Simulation summary

With r2SCAN, we obtain for AlCoTi (space group P63/mmc) a resistivity times mean free path along worst axis of 93.4 ×10⁻¹⁶ Ω m².

Calculations on Ca4SiBi (space group C2/c) with r2SCAN yield a resistivity times mean free path along worst axis of 538 ×10⁻¹⁶ Ω m² and a spin polarisation of current of -10 %.

Calculations on AuTiSi2 (space group Cmcm) with r2SCAN yield a resistivity times mean free path along worst axis of 26.2 ×10⁻¹⁶ Ω m².

Calculations on La2NiIr3Ga4 (space group P-4m2) with r2SCAN yield a resistivity times mean free path along worst axis of 29.6 ×10⁻¹⁶ Ω m².

With r2SCAN, we obtain for HfIr2Pt (space group P4/mmm) a resistivity times mean free path along worst axis of 13.5 ×10⁻¹⁶ Ω m².

Calculations on Sr3Ag3Zn (space group C2/m) with r2SCAN yield a resistivity times mean free path along worst axis of 38.2 ×10⁻¹⁶ Ω m².

With r2SCAN, we obtain for RhPd2Te2 (space group Ibam) a resistivity times mean free path along worst axis of 24.5 ×10⁻¹⁶ Ω m².

Calculations on Sc2ZnGa2 (space group P4/mbm) with r2SCAN yield a resistivity times mean free path along worst axis of 18.7 ×10⁻¹⁶ Ω m².

Calculations on Ga2ZrSc2 (space group P4/mbm) with r2SCAN yield a resistivity times mean free path along worst axis of 26.9 ×10⁻¹⁶ Ω m² and a spin polarisation of current of 35 %.

With r2SCAN, we obtain for LaMg6Ag6 (space group Immm) a resistivity times mean free path along worst axis of 17.4 ×10⁻¹⁶ Ω m².

With r2SCAN, we obtain for Mn4FeGa (space group C2/m) a resistivity times mean free path along worst axis of 115 ×10⁻¹⁶ Ω m².

With r2SCAN, we obtain for Pd14NiTe (space group Amm2) a resistivity times mean free path along worst axis of 20.3 ×10⁻¹⁶ Ω m² and a spin polarisation of current of -4 %.

Calculations on AlCo4Ge (space group Pmc21) with r2SCAN yield a resistivity times mean free path along worst axis of 27.9 ×10⁻¹⁶ Ω m² and a spin polarisation of current of 62 %.

With r2SCAN, we obtain for Hf8C5N3 (space group R-3m) a resistivity times mean free path along worst axis of 13.3 ×10⁻¹⁶ Ω m².

With r2SCAN, we obtain for Ir3Zr2Si4 (space group Cmce) a resistivity times mean free path along worst axis of 42.0 ×10⁻¹⁶ Ω m².

Calculations on Mg2NbPt9 (space group P4/mmm) with r2SCAN yield a resistivity times mean free path along worst axis of 16.6 ×10⁻¹⁶ Ω m².

Calculations on Ga8ZnY2 (space group P4/mmm) with r2SCAN yield a resistivity times mean free path along worst axis of 15.8 ×10⁻¹⁶ Ω m².

Calculations on Pd5PtCu6 (space group C2/m) with r2SCAN yield a resistivity times mean free path along worst axis of 13.5 ×10⁻¹⁶ Ω m².

Calculations on Ga2Rh2La (space group I4/mmm) with r2SCAN yield a resistivity times mean free path along worst axis of 23.4 ×10⁻¹⁶ Ω m².

With r2SCAN, we obtain for RuGdC2 (space group Cmcm) a resistivity times mean free path along worst axis of 55.4 ×10⁻¹⁶ Ω m² and a spin polarisation of current of 7 %.

With r2SCAN, we obtain for In2Mg3Ca3 (space group P-62m) a resistivity times mean free path along worst axis of 26.7 ×10⁻¹⁶ Ω m² and a spin polarisation of current of 16 %.

With r2SCAN, we obtain for GaCaGe (space group Pnma) a resistivity times mean free path along worst axis of 55.7 ×10⁻¹⁶ Ω m².

Calculations on Ni7PdSi8 (space group P-1) with r2SCAN yield a resistivity times mean free path along worst axis of 17.0 ×10⁻¹⁶ Ω m².

Calculations on Y2CaCSb (space group P4/mmm) with r2SCAN yield a resistivity times mean free path along worst axis of 23.3 ×10⁻¹⁶ Ω m².